Calculated properties

Crystal & Symmetry & System & Functional & Birefringence at 800 nm \\
\hline
sodium aluminum dioxide & Fd$\bar{3}$m, no. 227 & gap: own, wavelength: 800, thickness: 500 & r2SCAN & 0.000 \\